First-principles data

Calculations on NpSi2 (space group C2/c, no. 15) (under biaxial strain of +4.5% in the (001) plane, other dimensions fixed) with HSE06 hybrid DFT yield a net magnetic moment μ of 0.00 μ_B/atom.
With HSEsol, we obtain for In2Ni3As (space group R-3m, no. 166) a theoretical Eg of 0.00 eV.